[PBEsol] PdRuGe (P63/mmc, #194), cell parameters taken from PdNiGe: density of states within about 0.2 eV of the Fermi level = 0.699 states/eV per atom
[PBE] purple plague (AuAl2) (Fm-3m): density of states within about 0.2 eV of the Fermi level = 0.306 states/eV per atom, mean Fermi velocity = 10.88 10⁵ m/s, shear modulus (Hill average) = 40.22 GPa, Young's modulus (Hill average) = 107.2 GPa, elastic constant C11 = 144.0 GPa, elastic constant C12 = 88.13 GPa